LDA+SOC predicts that the (001) surface of Pt2Cu (space group I4/mmm) (16.7 Å film) has an electron work function of 6.0 eV.
DFT-HSE06 predicts that the neutral O vacancy in Ba2Mg2Sb2O (space group P6_3/mmc) (42 atoms per supercell) (remark: doubtful) has a calculated widest band gap in the vicinity of the Fermi level of 0.722 eV.
mBJ gives Mg2BiSbN4 (space group Pmn2_1) an electron effective mass m* of 0.55 m_0.
DFT-PBEsol predicts that Cs2WOBrCl4 (space group I4mm) has an E_form of -1.6 eV atom⁻¹.